At the r2SCAN+rVV10 level, iodine replacing sulfur (IS) (next to 3 Mo) in hexagonal TiMoS4 (space group P-6m2, hexagonal) (site fraction 1/16) (remark: doubtful) shows a density of states within about 0.4 eV of the Fermi level of 0.225 states/eV per atom.

At the PBE level, niobium replacing titanium (NbTi) in trigonal Hf2TiC3 (space group P-3m1, trigonal) (site fraction 1/4) shows a density of states within about 0.4 eV of the Fermi level of 0.177 states/eV per atom.

According to PBEsol, the (11-20) surface of hexagonal ZrWN2 (space group P-6m2, hexagonal) (film thickness 3.6 Å) has a density of states within about 0.2 eV of the Fermi level of 0.530 states/eV per atom.

At the PBEsol level, tetragonal ZnCdS2 (space group P-4m2, tetragonal) shows an elastic Debye temperature of 273.9 K.

According to PBE, a 2D form of ZrTi3Te4P2 has a density of states within about 0.4 eV of the Fermi level of 0.456 states/eV per atom.

At the HSE06 level, a sheet of BiSbIBr5 (remark: doubtful: it includes the strain energy of another functional's geometry) shows an energy of mixing from BiSbI6 and BiSbBr6 as such sheets of 1.219 meV/atom.

At the PBE level, the (110) surface of monoclinic K6Cl5Br (space group P2/m, monoclinic) (film thickness 7.9 Å) shows an electron affinity of 1.94 eV.

At the PET-OMAD-S (machine-learned potential) level, the (010) surface of orthorhombic TaWMo (space group Fmm2, orthorhombic) (film thickness 9.1 Å) shows a surface energy of 3.02 J/m².